Calculated properties

Within DFT (PBE), a sheet of Bi4S3Te3 (+3% uniaxial strain in its plane, at right angles to a shortest lattice vector) (remark: doubtful) is found to have an ionization potential of 5.3 eV.
A sheet of AsTeCl was studied in rSCAN, where its ionization potential equals 6.1 eV.
A sheet of MoWTe4 (-0.75% biaxial strain in its plane) was studied in DFT (PBE), where its ionization potential equals 4.7 eV.
A 2D form of ordered MoS1.5Se0.5 (-2.4% biaxial strain in its plane) was studied in DFT-LDA (remark: doubtful), where its ionization potential equals 6.2 eV.
A 2D form of ordered In0.5Ga0.5Se was studied in DFT (PBEsol) (remark: doubtful), where its ionization potential equals 5.9 eV.
Within DFT (PBE), a 2D form of SnSb2Te4 is found to have an ionization potential of 4.9 eV.
A sheet of GeSnS2Se2 was studied in BLYP, where its ionization potential equals 5.9 eV.
Within r2SCAN meta-GGA, a 2D form of Bi2InSbS6 (remark: doubtful) is found to have an ionization potential of 6.1 eV.
A 2D form of ordered SnS0.5Se1.5 was studied in rev-vdW-DF2 (remark: doubtful), where its ionization potential equals 6.2 eV.
A 2D form of Sn2SO (-1% biaxial strain in its plane) was studied in PBE+D3(BJ) (remark: doubtful), where its ionization potential equals 4.9 eV.
A 2D form of BN (+3% biaxial strain in its plane) was studied in HSE06 hybrid DFT, where its ionization potential equals 6.7 eV.
A 2D form of ordered Zr0.5Ti0.5S3 (+4.5% biaxial strain in its plane) was studied in DFT-LDA (remark: doubtful), where its ionization potential equals 6.0 eV.
Within PW91, a sheet of Sb2S3 (+1% biaxial strain in its plane) is found to have an ionization potential of 6.0 eV.
A 2D form of CdPb5O6 (+1% uniaxial strain in its plane, at right angles to a shortest lattice vector, other dimensions held) was studied in HSE06@PBE, where its ionization potential equals 5.3 eV.
Within HSE06 hybrid DFT, a 2D form of ordered MoS1.5Te0.5 (remark: doubtful) is found to have an ionization potential of 5.4 eV.
Within HSEsol, a 2D form of NaSbSeTe (-2.4% uniaxial strain along a shortest lattice vector) is found to have an ionization potential of 4.6 eV.
A 2D form of SnCdSSe (-0.8% biaxial strain in its plane) was studied in DFT-LDA (remark: doubtful), where its ionization potential equals 4.5 eV.
A 2D form of ordered Hf0.5Ti0.5S3 (+2% biaxial strain in its plane) was studied in DFT (PBEsol) (remark: doubtful), where its ionization potential equals 5.8 eV.
A 2D form of ScSb3Se2Te4 (+1.2% uniaxial strain in its plane, at right angles to a shortest lattice vector) was studied in DFT (PBEsol) (remark: doubtful), where its ionization potential equals 4.9 eV.
A 2D form of BiSbI6 (-2% uniaxial strain along a shortest lattice vector) was studied in DFT-LDA, where its ionization potential equals 6.1 eV.
Within DFT-LDA, a 2D form of SnMgO2 (remark: doubtful: it relaxed to a cell whose proportions differ from the given one's by over 8%) is found to have an ionization potential of 5.2 eV.
Within HSE06 hybrid DFT, a sheet of GeBi2Te4 (+2% uniaxial strain along a shortest lattice vector, other dimensions held) is found to have an ionization potential of 5.5 eV.
Within DFT (PBE), a 2D form of HfSSe is found to have an ionization potential of 5.7 eV.
Within DFT (PBEsol), a 2D form of Tl2Se is found to have an ionization potential of 4.4 eV.
A 2D form of GeSe (+1.5% biaxial strain in its plane) was studied in DFT (PBE), where its ionization potential equals 4.8 eV.
A 2D form of ZrPtS2Se2 (+1.5% biaxial strain in its plane) was studied in r2SCAN meta-GGA (remark: doubtful), where its ionization potential equals 5.9 eV.
Within r2SCAN meta-GGA, a 2D form of HfS2 is found to have an ionization potential of 6.7 eV.
Within revPBE+D3(BJ), a sheet of La2O2Sb2Se3S (remark: doubtful) is found to have an ionization potential of 4.7 eV.
A 2D form of BiInSTe2 was studied in PBEsol+D3(BJ) (remark: doubtful), where its ionization potential equals 5.4 eV.
A sheet of SnSSe (+2.4% biaxial strain in its plane) was studied in r2SCAN meta-GGA (remark: doubtful), where its ionization potential equals 6.6 eV.
A 2D form of GeS2 (+1.5% uniaxial strain in its plane, at right angles to a shortest lattice vector) was studied in WC, where its ionization potential equals 5.6 eV.
Within DFT (PBEsol), a 2D form of TiZr2S6 (+2.4% uniaxial strain in its plane, at right angles to a shortest lattice vector) is found to have an ionization potential of 6.2 eV.